Calculated properties

At the DFT (r2SCAN) level, HfTaVSi6 in P2 shows a density of states within about 0.2 eV of the Fermi level of 0.248 states/eV per atom.
According to r2SCAN+D3(BJ), SnHf2S2Se4 in C2 has a mean distance from the Hf site to its 6 nearest neighbours of 2.635 Å.
At the DFT-PBEsol level, Ti3C2 in P-3m1 shows a phonon-limited resistivity at 300 K of 32.2 μΩ cm.
According to r2SCAN+rVV10, GeBi2Se4 in R-3m (at a pressure of 0.5 GPa) (remark: without LO-TO splitting) has a highest zone-center phonon frequency of 189 cm-1.